Task: estimate the rev-vdW-DF2 result for the band of the C-C stretch of CH3 bonded to C (mixed with the wag of CH2 bonded to C and Si; one mode per cell) at the reacting site after the step O-H* + Si(nPr)(OMe)3 → O-Si(nPr)(OMe)2* + MeOH on OH-terminated amorphous SiO2 (4.1 OH nm⁻²) (A_cell = 1.5 nm²) (remark: one small patch, and a learned potential made the glass; the product may have lower forms).
Answer: mean length of the bonds involved in the stretch 1.528 Å

Task: estimate the rev-vdW-DF2 result for the reaction Mo((CH3)3CN)2(N(CH3)2)2* + O* → Mo((CH3)3CN)2(CH3NCH2)(N(CH3)2)* + OH* on Mo(321) (remark: this method missed its lab check; only an estimate, as no saddle converged).
Answer: reaction barrier referenced to the separately adsorbed reactants 1.05 eV